[PBEsol on HSE06 geometries] 4H-silicon carbide, Ti_Si–N_i complex, 4H polytype, charge +2, spin 1/2, on the quasi-cubic site of Si, about Cs symmetry, nucleus: Si with 1 N at 1.83 Å and 3 C at 1.83 to 1.88 Å, 1.83 Å from the atom with the most spin: net spin within the atom's Voronoi cell = 0.003 electrons
[ωB97M-V/SMD//B3LYP-D4] HCl-induced splitting of AlCl2(H2O)-NHAl(OH)2(H2O) (AlN model cluster) at its Al–N bond under aqueous conditions, explicit solvation by 3 extra waters, 1 molar etchant in preassociated form, bond from metal to entering group formed first (remark: this method missed its lab check; a structure keeps a stray imaginary mode; includes the metal's uptake of water; the metal may hold too few waters; forms with a further bridge, which can be much lower, were left out): ΔGRC relative to isolated reactants (T = 25 °C) = -45.5 kJ/mol
[optB88-vdW//rev-vdW-DF2] the reaction Ir(EtCp)(cod)* → Ir(cyclo[CCH2CH2CHCHCH2CH2CH])(EtCp)* + H* on Ir(211) precovered with 7.7 CO per nm², 1.82 nm² cell, cod: 1,5-cyclooctadiene (remark: the same calculation in rev-vdW-DF2 missed its lab check on clean surfaces' barriers; the barrier may be too high, as the path starts above the reactants' lowest state): activation energy from the adsorbed reactant = 1.81 eV
[PBEsol on r2SCAN geometries] amorphous La2Si2O7 with one added In atom, EF = E_CBM − Eg/2 (remark: not checked against measurements; a learned potential made the glass): charge state with the lowest formation energy = 1 e
[PBEsol ΔSCF on r2SCAN+rVV10 geometries] ZrO2(-111) (monoclinic, clean surface), S atom (in CH3S; bonded to C, and to 2 Zr of the surface; accepting an H bond from O) of reacted MeSH (split into CH3S (on Zr) and H (on O)), areal coverage of 0.75 per square nanometer (remark: its lab check passed, but had no case like this; other products may be lower): EB(S 2p3/2) (adsorbate-free surface E_vac = 0, calibrated to one experimental line) = 166.81 eV
[rev-vdW-DF2] the reaction H2O* + O* → 2 OH* on Ru/Si-terminated CsCl-type RuSi(110) precovered with 14.4 Si per nm², 0.97 nm² cell (remark: this method missed its lab check on clean surfaces' barriers; the surface itself rearranges; it binds differently on the clean surface): transition-state energy relative to that on the clean surface, both referenced to the gas phase = -0.93 eV
[rev-vdW-DF2] bare Ru(0001), band of the wag of CH2 bonded to three Ru (one mode per cell) at the reacting site after the step Me* → CH2* + H* (earlier: Me is adsorbed alone), 1.0 nm² cell (remark: such values missed their lab check in r2SCAN+rVV10; the product may have lower forms): harmonic vibrational wavenumber ν̃ = 675 cm⁻¹
[rev-vdW-DF2 on r2SCAN+rVV10 geometries] non-crystalline SnO2, reaction Sn-O + NH3 → Sn-NH2 + H-O of one molecule with one Sn-O bond, attack on Sn bonded to 5 O, cleaving one typical 2.06 Å bond to O that links 3 Sn, at 119° and 131° to that bond (remark: not checked against measurements; a learned potential made the glass; other bonds change too; the search is unsure in glasses with a metal): energy of the pre-reaction complex relative to the gas-phase molecule and the bare glass = 2.14 eV
[rev-vdW-DF2] hydroxylated (101) face of α-cristobalite SiO2 with 4.9 OH nm⁻² present as single silanols, band of the bend of OH bonded to Hf and Si (one mode per cell) at the reacting site after the step B-O-H* + HfCl4 → B-O-HfCl3* + HCl (earlier: BCl3 binds at O-H and loses Cl as HCl, then H2O replaces the grafted group's Cl with OH, releasing HCl (twice)), 1.6 nm² per periodic cell (remark: not checked against measurements; the product may have lower forms): IR intensity per cell with the field normal to the surface = 230 km/mol
[hybrid DFT (HSE06)] tetragonal strontium titanate, Na_Sr–Na_Sr complex, charge -1, spin 1/2, about C1 symmetry, nucleus: O with 2 Ti at 2.07 Å and 2 Sr at 2.75 to 2.79 Å, with the most spin (remark: this charge is never the stable one; some of the distortion may be the host's own): ¹⁷O isotropic hyperfine coupling constant = -41.9 MHz, anisotropic ¹⁷O hyperfine coupling constant b (A∥ = a + 2b) = -112 MHz, electric quadrupole interaction constant eQV_zz/h of O-17 = -13.3 MHz, asymmetry parameter η = 0.25, net spin within the atom's Voronoi cell = 0.754 electrons, site-projected net spin of s character (PAW sphere) = 0.011 electrons
[HSE06 on r2SCAN geometries] amorphous In-Zn oxide (In:Zn = 5:1), In atom (bonded to 6 O at 2.11 to 2.49 Å), defect-free, quenched sample 5 (remark: such values missed their lab check, which had only other elements; a learned potential made the glass): ¹¹⁵In quadrupolar coupling constant C_Q = 205 MHz
[HSE06 on r2SCAN geometries] a-InGaZnO (In:Ga:Zn = 1:1:2), O atom (bonded to 2 In and 1 Ga at 1.81 to 2.12 Å), defect-free, melt-quenched sample 8 (remark: such values missed their lab check; a learned potential made the glass): C_Q(¹⁷O) = 5.26 MHz
[LAK ΔSCF on r2SCAN geometries] Al2O3 (amorphous) contacted on both sides by TaN(001), Al atom (bonded to 4 O at 1.75 to 1.85 Å; 3.4 Å into the amorphous Al2O3 from the electrode's outer plane) in a stack (remark: atoms' shifts narrowly missed their lab check; one small model of the interface; the stack has a lower, rebuilt form; the shift's zero is unsure by a few tenths of an eV; the frozen core made Al's shifts 12% off in test molecules): ΔBE(Al 2p) vs. the mean in amorphous Al2O3 at 3–5.5 Å from the metal = 0.20 eV
[r2SCAN+rVV10] BiSbTe3 [P2/m], interstitial Cl, an ordered alloy: shortest Cl–Te separation, defect charge +1 = 2.68 angstrom
[DD-RSH-CAM] rutile titanium dioxide [P4_2/mnm], Pd_Ti (remark: a charge may not be stable): classical barrier height Eb for radiationless electron capture at defect charge 0 = 0.20 eV
[DFT (r2SCAN)] W at the Σ9 (221)[1-10] symmetric tilt grain boundary in fcc Rh, substituting for Rh, 2.31 solute atoms per nm²: nearest-neighbor W-Rh distance (shortest) = 2.62 angstrom, Bader charge qB of the W impurity = 1.20 e, extra boundary-normal displacement of the grains compared with the clean boundary (positive = expansion) = 0.02 angstrom
[G0W0@ωB97X-D3(BJ)//ωB97X-D3(BJ)] gaseous TeH(SiH3), name: hydrido(silyl)tellurium: binding energy of occupied level 1 counted down from the HOMO, degenerate levels counted once = 8.6 eV
[DFT (r2SCAN)] O-vacancy defect near the interface of an amorphous ZrO2 film on amorphous SiO2, distance to interface 2 = 0.6 Å, in a-ZrO2, neighbors 1 × Si, 2 × Zr, EF − E_VBM(a-ZrO2) = 0, μ from the O2 molecule (remark: one site in one model; includes a wider rearrangement of the stack; not converged with the cell's size; not checked against measurements): E_f (q = -1) = 10.27 eV
[HSE06 on r2SCAN geometries] amorphous ternary oxide containing gallium and zinc in a mole ratio of 5 to 1, Ga atom (bonded to 6 O; 3.61 Å from the defect) at an O vacancy holding two H (charge +2; as one H on metal and a hydroxyl; the missing O was bonded to 3 Ga; nearest metals Ga at 1.8 Å, Ga at 1.8 Å, Ga at 2.5 Å, Ga at 3.3 Å and Ga at 3.4 Å) (remark: such values missed their lab check; a learned potential made the glass): ⁷¹Ga quadrupolar coupling constant C_Q = 27.9 MHz
[r2SCAN + T-matrix and Boltzmann transport] sapphire (alumina), vanadium-for-Al substitution, charge state +2, free-carrier scattering neglected, directionally averaged (remark: this method missed its lab check on dopants that give free carriers; the defect's scattering is probably a little low): defect concentration nd that lowers κL by 10% at 300 K = 4.5e+19 per cm³, defect concentration nd that lowers κL by 50% at 300 K = 8.8e+20 per cm³
[ωB97X-D3(BJ)] gas-phase ligand exchange via proton transfer ReF6 + CH3CH(CH3)OH → Re(CH3CH(CH3)O)F5 + HF: entropy of activation at 298 K with respect to the free reactants (doublet channel, 1 bar standard state) = -183.9 J/(mol K), vibrational zero-point component of Δ‡H on the doublet PES referenced to the separated reactants = 1.0 kJ/mol
[DFT (r2SCAN)] a-InGaZnO (In:Ga:Zn = 4:1:1), Ga atom (bonded to 5 O; 3.26 Å from the defect) at an O vacancy holding one H (charge +1; as H on metal; the missing O was bonded to 3 In and 1 Zn; nearest metals In at 2.2 Å, In at 2.3 Å, Zn at 2.5 Å, In at 2.6 Å and Ga at 3.3 Å) (remark: not checked against measurements; a learned potential made the glass; without the cell's charged background, about 0.2 eV higher per unit of positive charge; with the core hole its sign may differ): initial-state Ga 1s core-level shift (CLS) from the mean Ga binding energy in the defect-free film = -0.23 eV, initial-state contribution to the Ga 1s binding energy shift, referenced to the same atom with no defect present = 0.05 eV
[r2SCAN+rVV10] polar orthorhombic Hf0.5Zr0.5O2 with Sn substituting for 6.25% of the cations, (111) film with εxx = εyy = 0% in the film plane, one Hf15Zr15Sn2O64 SQS supercell, homogeneous reversal via space group Pbcm, O atoms traversing the cation planes (remark: this method missed its lab check; real films switch at far lower fields): forward intrinsic coercive field (maximum-slope estimate from the switching path) = 15.1 MV/cm, backward intrinsic coercive field (maximum-slope estimate from the switching path) = 15.6 MV/cm
[PBE0-D3(BJ)/SMD//B3LYP-D4] aqueous cleavage of the Ge-O bond of GeH2(GeH3)-OH (a cluster model of germanium) by water, model with 3 extra explicit waters, reacting associatively in pure water (remark: this method missed its lab check; in ωB97M-V/SMD it lies below a neighboring minimum, so is no barrier from that side): Gibbs free energy of the first transition state (Ge-O bond formation and 2 H transfers) relative to the separated reactants at 25 °C = 91.7 kJ/mol, Gibbs free energy of TS2 (Ge–O bond cleavage with 2 H transfers) relative to the separated reactants at 25 °C = 93.4 kJ/mol
[LAK on r2SCAN geometries] a-InGaZnO (In:Ga:Zn = 5:1:6), O atom (bonded to 1 In, 1 Ga and 2 Zn; 2.47 Å from the defect) at an O vacancy with one H 2.7 Å away (charge -1; as H on metal; the missing O was bonded to 2 In and 2 Zn; the metals nearest to the vacant site are In at 1.7 Å, Zn at 1.9 Å, In at 2.0 Å, Zn at 2.7 Å and Ga at 3.6 Å) (remark: such values missed their lab check; a learned potential made the glass; it may ionize in a larger cell; metals trap two of the electrons, and in HSE06 such forms are almost never as stable as charge +1): C_Q(¹⁷O) = 1.46 MHz
[LAK on r2SCAN geometries] low-density amorphous InGaZnO4 (4.75 g/cm³), O atom (bonded to 3 In and 1 Ga; 3.66 Å from the defect) at two interstitial H from a split H2 (charge 0; as one H on metal and a hydroxyl; the metals nearest to either H are Zn at 1.9 Å, In at 1.9 Å, Ga at 2.4 Å, In at 2.5 Å and Zn at 3.2 Å) (remark: such values missed their lab check; a learned potential made the glass): C_Q(¹⁷O) = -2.43 MHz
[DD-PBE0 on HSE06 geometries] wurtzite GaN [P63mc], F on N's site next to Fe on Ga's site, charge +1, spin 2, about Cs symmetry, nucleus: Ga with 4 N at 1.91 to 1.95 Å, 3.31 Å from the atom with the most spin (remark: the isotropic part lacks core polarization): ⁶⁹Ga isotropic hyperfine coupling = 13.3 MHz, dipolar hyperfine coupling T(⁶⁹Ga) (A∥ = A_iso + 2T) = 1.06 MHz
[B2GP-PLYP-D3(BJ)//ωB97X-D3(BJ)] gas-phase dissociative ionization e⁻ + CrO2(OH)(OiPr) → CrO(OH)(OiPr) + O⁺ + 2 e⁻ (remark: not checked against measurements; the double hybrid and the other functionals disagree; spin-contaminated): minimum energy thermochemically required for the reaction at 0 K = 19.83 eV
[DD-PBE0 on HSE06 geometries] wurtzite aluminum nitride, Ti_Al–H_i complex, charge -2, spin 1, about Cs symmetry, nucleus: Al with 4 N at 1.82 to 1.91 Å, 3.07 Å from the atom with the most spin, mean of 2 alike (remark: the isotropic part lacks core polarization): ²⁷Al Fermi contact coupling A_iso = 11.0 MHz, b(²⁷Al) = (A∥ − A_iso)/2 = 0.59 MHz
[optB88-vdW//rev-vdW-DF2] the reaction HCHO* → CH2* + O* on Mo(110) precovered with 1.7 C6H6 per nm², 1.75 nm² cell (remark: the same calculation in rev-vdW-DF2 missed its lab check on clean surfaces' barriers; any barrier to entering the layer is left out): transition-state level on the energy profile, with the gas-phase reactant as zero = -1.91 eV
[RPBE//r2SCAN+rVV10] clean Pt(111) surface, etch step CF4(g) → CF3 (on 1 Pt) + F (on 1 Pt) (CF4 breaking its C-F bond), 1.07 nm² slab cell (remark: not checked against measurements; its electronic state is in doubt): barrier height measured from the adsorbed state = 2.63 eV, saddle-point energy relative to the separated reactants = 2.82 eV, energy barrier for the back reaction = 1.72 eV, highest overall barrier between any state and a later state on the energy profile = 2.82 eV
[DFT (r2SCAN)] amorphous Ga-Zn oxide (Ga:Zn = 1:5), O atom (neighbours Ga at 1.81 Å (which has 4 O), Zn at 1.93 Å (3 O), Zn at 1.96 Å (4 O); 2.93 Å from the defect) at an O vacancy (charge +1; the missing O was bonded to 1 Ga and 3 Zn; nearest metals Ga at 1.7 Å, Zn at 2.0 Å, Zn at 2.6 Å, Zn at 2.8 Å and Ga at 3.2 Å) (remark: not checked against measurements; a learned potential made the glass; this form is never the stable one in HSE06): ¹⁷O Fermi contact term = -22.2 MHz, principal value of A(¹⁷O) with the smallest magnitude = -14.1 MHz, principal ¹⁷O HFCC (middle in magnitude) = -14.1 MHz, largest-magnitude principal value of the ¹⁷O hyperfine tensor = -38.3 MHz